Calculated properties

Compound	Functional	Bulk modulus B0 [GPa]
pyrochlore yttrium iridate	r²SCAN	218